Crystal  Symmetry  Method  Result  experiment
Ag2CdCl4  I-42m  r2SCAN+rVV10  electron effective mass in the ab plane 0.37 m0; c-axis electron effective mass 0.38 m0  -
TiCr2NiO6  R3  r2SCAN+U  electron effective mass in the ab plane 6.5 m0; c-axis electron effective mass 5.7 m0  -
CrIn2RbF6  Pnnm  r2SCAN+U  electron mass parallel to the b-axis 1.1 m0; me*[100] 1.4 m0; c-axis electron effective mass 1.6 m0  -
IrNaRbCl6  P312  r2SCAN+rVV10  electron effective mass in the ab plane 10 m0  -
Rb6OBr4  R-3c  r2SCAN+rVV10  electron effective mass in the ab plane 0.39 m0; c-axis electron effective mass 0.40 m0  -
GaCu2Cl6  P-1  r2SCAN+rVV10  electron m* at 7° relative to the c axis 3.9 m0; electron effective mass me* at 27° from a 22 m0  -
CrSc6O12  R-3  r²SCAN  electron effective mass in the ab plane 11 m0; c-axis electron effective mass 2.9 m0  -
SnHgGeO5  C2/c  r²SCAN  electron mass parallel to the b-axis 0.24 m0; electron effective mass at 10° from [101] 0.29 m0; electron effective mass at 7° from [10−1] 0.35 m0  -
HoAsO4  I4_1/amd  r²SCAN  electron effective mass in the ab plane 0.49 m0; c-axis electron effective mass 0.43 m0  -
Ba3As2S8  R-3m  r2SCAN+rVV10  electron effective mass in the ab plane 0.25 m0; c-axis electron effective mass 0.53 m0  -
gamma-Y2Si2O7  P21/c  r²SCAN  electron effective mass me* at 18° from a 0.53 m0; electron mass parallel to the b-axis 0.57 m0; electron effective mass in a direction tilted 18 degrees from the perpendicular to the ab plane 0.58 m0  -
C18H19NO  P-1  r2SCAN+rVV10  electron effective mass me* at 7° from a 1.4 m0; effective mass of electrons (14° from the normal to the a–c plane) 3.7 m0; electron effective mass in a direction tilted 8 degrees from the perpendicular to the ab plane 9.0 m0  -
AgPuO5P  C2/c  r²SCAN  c-axis electron effective mass 2.3 m0  -
hillite Ca2Zn(PO4)2·2H2O  -  r²SCAN  electron effective mass at 12° from [111] 0.46 m0; electron effective mass at 11° from [10−1] 0.47 m0; electron effective mass at 18° from the b axis 0.53 m0  -
Li4ScOsO6  C2  r²SCAN  electron effective mass me* at 4° from a 3.5 m0; electron mass parallel to the b-axis 11 m0; electron effective mass in a direction tilted 4 degrees from the perpendicular to the ab plane 13 m0  -
La2MnGaO6  P21/c  r2SCAN+U  electron mass parallel to the b-axis 1.5 m0; electron effective mass in a direction tilted 10 degrees from the perpendicular to the ab plane 1.6 m0; electron effective mass me* at 10° from a 2.5 m0  -
VHfNaSe4  Cm  r2SCAN+rVV10  c-axis electron effective mass 0.63 m0; electron mass parallel to the b-axis 0.95 m0; conduction-band effective mass along the bc-plane normal 47 m0  -
Ca3BCNBr2  Pnma  r²SCAN  electron mass parallel to the b-axis 0.60 m0; me*[100] 0.99 m0; c-axis electron effective mass 1.6 m0  -
NaSCN·2H2O  C2/c  r2SCAN+rVV10  electron m* at 6° relative to the c axis 0.56 m0; me* at 6° from the (100) plane normal 0.69 m0; electron mass parallel to the b-axis 0.79 m0  -
Cu2SrS2  I4_1/amd  r²SCAN  electron effective mass in the ab plane 0.56 m0; c-axis electron effective mass 0.34 m0  -
Sn(BF4)2  C2/m  r2SCAN+rVV10  electron effective mass at 17° from [10−1] 1.2 m0; electron mass parallel to the b-axis 1.2 m0; electron effective mass at 9° from [101] 1.8 m0  -
C6H16Br2GeP2  C2/c  r2SCAN+rVV10  me* at 22° from the (100) plane normal 0.99 m0; electron effective mass at 8° from [10−1] 1.2 m0; electron mass parallel to the b-axis 1.6 m0  -
Ta3SeCl7  P3m1  r2SCAN+rVV10  electron effective mass in the ab plane 5.2 m0; c-axis electron effective mass 1.5 m0  -
PbSe  P63/mmc  r2SCAN+rVV10  electron effective mass in the ab plane 1.4 m0; c-axis electron effective mass 0.10 m0  PbSe (Fm-3m): electron mass 0.07 m_e (300 K)
Li6NBr3  Ibca  r²SCAN  electron mass parallel to the b-axis 0.40 m0; me*[100] 0.40 m0; c-axis electron effective mass 0.42 m0  -
NbFr2OCl5  I4mm  r2SCAN+rVV10  electron effective mass in the ab plane 1.5 m0; c-axis electron effective mass 11 m0  -
AgRb2F6  C2/m  r²SCAN  electron mass parallel to the b-axis 2.6 m0; me*[100] 14 m0  -
CoTeCl  C2/m  r2SCAN+rVV10  electron mass parallel to the b-axis 0.56 m0; effective mass of electrons along the ab-plane normal 0.78 m0; me*[100] 2.0 m0  -
OsY6O12  R-3  r²SCAN  electron effective mass in the ab plane 6.5 m0; c-axis electron effective mass 7.2 m0  -
orthorhombic SnLi4S4  -  r²SCAN  electron mass parallel to the b-axis 0.44 m0; me*[100] 3.0 m0; c-axis electron effective mass 3.8 m0  -
NbNdNaKO5  P4/nmm  r²SCAN  electron effective mass in the ab plane 0.78 m0; c-axis electron effective mass 1.2 m0  -
NbOBr3  P-42_1m  r2SCAN+rVV10  electron effective mass in the ab plane 4.9 m0; c-axis electron effective mass 8.7 m0  -